First-principles data

Formula	Symmetry	Case	Method	Result	experiment
Sc2B2AlN5	#160	-	DFT-HSE06	calculated Eg^dir 2.607 eV	-
SO2	#1	P = 0.5 GPa	HSE06+D3	calculated Eg^dir 4.879 eV	-
LiTiPdAl	F-43m	on the lattice of LiZrPdAl	sX-LDA	calculated Eg^dir 0.969 eV	-
RbKZnO2	#107	-	DFT-r2SCAN	calculated Eg^dir 2.454 eV	-
ZnO	-	sheared by +4.5% between the [0001] and [1-100] axes	PBEsol+D3	calculated Eg^dir 0.899 eV	unstrained ZnO (wurtzite, P63mc): band gap 3.2 eV
Mg3Cd3Se2Te4	#156	-	GW (G0W0@r2SCAN)	calculated Eg^dir 2.050 eV	-
3R-LaCuO2	-	uniaxial [11-20] strain of +2%	SCAN0	calculated Eg^dir 4.806 eV; strain energy per atom 2.598 meV/atom; uniaxial stress σ (positive in tension) 2.657 GPa	-
CdZn2S2Se	#21	-	DFT-PBEsol	calculated Eg^dir 0.890 eV	-
SnGeSTe	#160	+0.8% equibiaxial strain in (0001)	DFT (LDA)	calculated Eg^dir 0.197 eV	-
RbKAuAs	Ama2	at 6 GPa	DFT-PBEsol	calculated Eg^dir 0.818 eV	-
AlAsO4	#65	-	MS2	calculated Eg^dir 2.054 eV	-
AgCd2GaTe4	#121	(001) in-plane biaxial strain of +1%, no out-of-plane cell relaxation	DFT-r2SCAN	calculated Eg^dir 0.864 eV	-